Cu2AuSn (Cmmm), keeping the Cu2InSn lattice by LDA (VWN) (remark: doubtful) => average band velocity magnitude at EF 8.426 10⁵ m/s